TaC (Fm-3m), Sb migration by the vacancy mechanism, on C's site, paired with a vacancy of C by r2SCAN (remark: not checked against measurements; activation energies built on it missed their lab check) -> E_m (3D) 3.95 eV, highest transition-state energy among the impurity hops, referenced to the ground-state impurity–vacancy complex 3.73 eV
N-doped 4H-SiC (P6₃mc, 0.781% of Si sites substituted, 3.8×10²⁰ cm⁻³), neutral impurity under periodic boundary conditions, cubic-like (k) site surrounded by 4 C, site-symmetry group m (C_s), cell held at the undoped r2SCAN lattice, without spin-orbit coupling by TASK on r²SCAN geometries (remark: not checked against measurements; another form is close in energy, and other methods may prefer it) -> calculated centroid of the lowest minority-spin in-gap impurity band above the VBM 0.32 eV, calculated bottom of the lowest minority-spin impurity band in the gap, above the valence band edge 0.19 eV, calculated upper edge of the lowest minority-spin in-gap impurity band above the VBM 0.48 eV, occupied fraction of the lowest minority-spin defect band inside the band gap 100 %, N weight of the lowest minority-spin impurity band in the band gap 18 %, proportion of the lowest in-gap impurity band localised on the neighbours of N (minority spin) 26 %
gas-phase ion-pair formation e⁻ + CoCp(chd) → CoCp⁻ + chd⁺ + e⁻, chd: 1,3-cyclohexadiene by r²SCAN-D4//ωB97X-D3(BJ) (remark: not checked against measurements; the double hybrid and the other functionals disagree; a structure keeps a stray imaginary mode) -> minimum energy thermochemically required for the reaction at 0 K 9.94 eV
V_N + 2F defect close to the interface of Si3N4 on the polar faces of Al0.25Ga0.75N, 1.2 Å into a-Si3N4 from interface 1, where Si3N4 meets the metal-polar (0001) face of Al0.25Ga0.75N by r2SCAN (remark: one site in one model; not checked against measurements) -> binding energy (positive if bound) relative to 2 separate atoms of interstitial F 4.7 Å into the amorphous Si3N4 (Fermi level at the VBM of Al0.25Ga0.75N) 5.61 eV, binding energy (positive if bound) relative to 2 separate atoms of interstitial F 4.7 Å into the amorphous Si3N4 (Fermi level at mid-gap of Al0.25Ga0.75N) 3.55 eV, binding energy (positive if bound) relative to 2 separate atoms of interstitial F 4.7 Å into the amorphous Si3N4 (Fermi level at the CBM of Al0.25Ga0.75N) -0.25 eV
the reaction Rh(EtCp)(cod)* → Rh(EtCp)* + cod* on Rh(111) precovered with 10.2 H per nm², 1.57 nm² cell, cod: 1,5-cyclooctadiene by harmonic transition-state theory on RPBE//rev-vdW-DF2 (remark: DFT didn't follow the whole path; may be too fast, as any rise to the separated fragments isn't counted; the reactant is unbound in this method, so this means little) -> log10 of the forward rate constant in s⁻¹ at 200 °C -5.3, log10 of the forward rate constant in s⁻¹ at 300 °C -2.0, log10 of the forward rate constant in s⁻¹ at 400 °C 0.3
hydroxylated monoclinic ZrO2(-111), with 4.5 bridging OH per nm², C atom (bonded to 3 H and In; 1.3 Å above the adsorbate-free surface's top heavy atom) of intact adsorbed InMe3, coverage 0.75 per nm² by PBEsol ΔSCF on r²SCAN+rVV10 geometries (remark: not checked against measurements; a bond of the surface opens) -> C 1s core-level shift (CLS) referenced to C with 3 H and one In as bonded neighbors in the free TMIn molecule -1.34 eV
aqueous-phase F⁻ attack that cleaves the Si–N bond of the SiN_x model cluster SiF3-NH2, 1 M etchant, 3 more waters treated explicitly, associative channel by B3LYP-D4/C-PCM (remark: this method missed its lab check; ωB97M-V's Si-N barriers are far below those from measured etch rates) -> G(top) − G(bottom) at 25 °C for the two points that set the ωB97M-V barrier 42.5 kJ mol⁻¹
Zn/Sn co-substituted AlN in the layered hexagonal phase, kept flat, with cation-site fractions of 25% and 25%, respectively, cell and ions relaxed to zero stress, single Al24Zn12Sn12N48 SQS cell by PBEsol (remark: not checked against measurements) -> a-axis lattice parameter 3.418 angstrom, c lattice parameter 4.527 angstrom
Ti-site Hf in amorphous Ti35Al15N50, arithmetic mean over sites by PBEsol on r²SCAN geometries (remark: not checked against measurements; a learned potential made the glass) -> substitution energy relative to bulk Hf and bulk Ti -0.01 eV
aminated monoclinic HfO2(001), with 3.8 bridging NH2 and 3.8 bridging OH per nm², surface Hf atom (bonded to 5 O and N, and to O of the adsorbate; 1.2 Å below the adsorbate-free surface's top heavy atom) beside intact adsorbed acetylacetone (enol), coverage 0.95 per nm² by r²SCAN ΔSCF on r²SCAN+rVV10 geometries (remark: its lab check passed, but had no case like this; the surface is metastable, as it has a lower form; its calibration, in a metal, may not carry over; at best metastable, as a reacted form is lower; less sure for a transition metal in a compound) -> Hf 4f7/2 binding energy (referenced to the vacuum level of the adsorbate-free surface, calibrated to one measured line) 20.76 eV
amorphous Hf2Si2O5N2, reaction Si-N + H2 → Si-H + H-N of one molecule with one Si-N bond, at one 1.74 Å bond picked as typical, with the attacked Si bonded to 1 O and 3 N, and the leaving N to 2 Si and 1 Hf at angles of 91° and 138° to the bond by r²SCAN+rVV10 (remark: this method missed its lab check on reaction energies; a learned potential made the glass; the search is unsure in glasses with a metal; the attacked bond doesn't fully break) -> ΔE_rxn (vs. free molecule + empty glass, negative = favourable) 1.14 eV
Al3Hf (I4/mmm, #139), 0.2 at% Al above stoichiometry, D0_22 (tI8) polymorph by r²SCAN + dilute-defect thermodynamics (remark: this method missed its lab check on diffusion in compounds) -> Q_eff(V_Al, ⟂ c, 300 °C) = E_f + E_m 3.99 eV, Q_eff(V_Hf, ⟂ c, 300 °C) = E_f + E_m 3.40 eV, E_a = E_f + E_m for diffusion in the ab plane mediated by Al antisite-vacancy pairs at 300 °C, effective value 3.25 eV, E_a = E_f + E_m for diffusion in the ab plane mediated by Hf antisite-vacancy pairs at 300 °C, effective value 7.21 eV, Q_2V,eff (⟂ c, 300 °C), E_f,2V + E_m,2V 4.27 eV, Q_eff (E_f + E_m) for diffusion via Al interstitials, ⊥ c, 300 °C 1.57 eV
O dangling bond (backed by one Ge) with Cl in place of the O near the interface of GeO2 on Ge(001), 5.0 angstroms inside the GeO2 (amorphous) from interface 2 by HISS (remark: one site in one model; shallow levels aren't counted) -> equilibrium charge state for any Fermi level position in the Ge gap 0.00 e
near-interfacial V_O in model 2 of an amorphous HfO2/SiO2 bilayer, both layers amorphous, 1.2 Å into the amorphous SiO2 from interface 1, total charge 0, reaction: Si-Si + HF → Si-F + H-Si by r²SCAN + harmonic transition-state theory (remark: one path at one site in one model; an end point may not be fully relaxed; may include a change elsewhere in the stack; the products have a lower arrangement; only H's modes are counted; no tunnelling; not checked against measurements) -> k_H/k_D for the reverse reaction at 125 °C 2.6, k_H/k_D for the reverse reaction at 400 °C 1.9
(2×1)-O phase on Mo(110), with half a monolayer of O in threefold hollow sites, one impact of a neutral 25 eV Xe atom, incident along the normal, on a line that passes 0.97 Å from Mo 0.1 Å below the top and 1.70 Å from Mo at the top, slab at 0 K by RPBE on r²SCAN geometries (remark: not checked against measurements; one trajectory, not a mean) -> residual energy change ΔE (relaxed slab and departed species at rest minus unperturbed slab and free projectile) 0.52 eV
4H-SiC, pair made of B substituting for Si and Mg substituting for Si (B_Si–Mg_Si), both on k sites of Si, spin moment 2 μB in charge state -1 and 1 μB in charge state -2 by r2SCAN (remark: the spin is unsure; from an extrapolated curve; such barriers missed their lab check, and real ones can be far lower) -> classical barrier for electron capture at charge state -1 (configuration-coordinate diagram) 2.23 eV, classical barrier to hole trapping by the defect in charge state -2, from configuration-coordinate curves 0.63 eV